DFT results

compound  space group  system  theory  remark  result
NbW7  P4/mmm  -  r²SCAN  -  net magnetic moment μ 0.00 μB/atom
V2SiO5  P-1  -  r²SCANh  -  enthalpy of formation -2.92 eV/atom
olivine-type Mg2SiS4  Pnma  -  r²SCAN  -  mean atomic volume 19.9 Å^3/atom
GdO4V2  Pnma  -  r²SCAN+rVV10  -  ⟨γ⟩_Wulff 1.81 J m⁻²; dominant facet family's share of the equilibrium crystal shape (ECS) area 29 %; Wulff shape flatness 1.03; elongation of the equilibrium morphology 1.03; particle sphericity from the Wulff construction 0.945; formation energy of a 5 nm nanoparticle -2.837 eV/atom
CS4Y5  I4/m  -  r²SCAN+rVV10  -  enthalpy of formation -2.03 eV/atom
K6S4Zn  P63mc  -  r²SCAN  -  high-frequency dielectric constant ε∞ (r2SCAN) 3.38
Sr5Al10Si14O48  P1  -  HSE06  -  theoretical band gap Eg 6.12 eV
AgInTe2  P-4m2  (113) surface  r²SCAN+rVV10  perhaps lowered by a distortion  E_surf 0.41 J m⁻²
MgO6Ru2  P42/mnm  -  r²SCAN  -  enthalpy of formation -1.53 eV/atom
B2Pt5  C2/c  (111) surface  r²SCAN+rVV10  -  E_surf 2.00 J m⁻²
N4Ti5  P-3m1  neutral N vacancy (V_{N})  r²SCAN  -  ΔM_tot per vacancy 0.00 Bohr magnetons
In2Lu  Cmmm  -  r²SCAN+rVV10  -  incompressibility 68 GPa
zircon-type BO4Ta  -  -  HSE06  -  theoretical min. direct gap 5.29 eV
ordered Mg0.5Cd0.5Te  Pmn21  -  r²SCAN+rVV10  -  enthalpy of formation -0.77 eV/atom
Tc2TiV  Fm-3m  -  r²SCAN  -  theoretical band gap Eg 0.00 eV
AgAlZn2  R-3m  (10-14) surface  r²SCAN  on (10−14), N next to Al, H to Al and Zn  r2SCAN final-state (FS) energy of NH3 split into neighbouring adsorbates 0.14 eV
CuRh2Ti  P4/mmm  (111) surface  r²SCAN+rVV10  -  electron work function 4.91 eV
Cd2ZnSe2S  Cmc21  -  r²SCAN+rVV10  -  enthalpy of formation -0.79 eV/atom
CdNbPt6  P4/mmm  -  r²SCAN  -  mean atomic volume 15.8 Å^3/atom
Ba3Cl2CsGa5Se10  P1  (010) surface  r²SCAN+rVV10  -  E_surf 0.46 J m⁻²
Bi4Te3S3  R3m  -  r²SCAN+rVV10  -  ρ 7.17 g/cc; formation energy ΔEcp relative to the most competing phases 15 meV atom⁻¹; crystal binding energy relative to isolated atoms 3.02 eV/atom
SbScZr2  P42/mmc  (102) surface  GGA-PBEsol  -  E_surf 1.42 J m⁻²
Ca2Pt4Zn3  Cmce  (101) surface  r²SCAN  -  electron work function 4.00 eV
BiIn2Se  P4/mmm  (001) surface  r²SCAN+rVV10  -  E_surf 0.43 J m⁻²
C6O3N6  P21  (011) surface  r²SCAN+rVV10  -  E_surf 0.14 J m⁻²
CdNa2S4Sn  I-4  -  r²SCAN  -  ρ 3.15 g/cc; formation energy ΔEcp relative to the most competing phases 27 meV atom⁻¹; crystal binding energy relative to isolated atoms 3.24 eV/atom
HfMg6S8  Fm-3m  -  r²SCAN  -  ρ 3.40 g/cc; formation energy ΔEcp relative to the most competing phases 10 meV atom⁻¹; crystal binding energy relative to isolated atoms 4.38 eV/atom
Ag3Ca3F18La2V  Pm  -  PBE0  -  mean atomic volume 14.2 Å^3/atom
OsPZr  Pnma  -  OFR2  -  enthalpy of formation -0.96 eV/atom
Li24Nb7O32W  Cm  -  HSEsol  the magnetic order is undecided  net magnetic moment μ 0.02 μB/atom
GaO6Pr3  Cmc21  -  r²SCAN  -  ρ 6.36 g/cc; formation energy ΔEcp relative to the most competing phases -18 meV atom⁻¹
Cd2Ge2K  I4/mmm  (100) surface  r²SCAN  -  E_surf 0.55 J m⁻²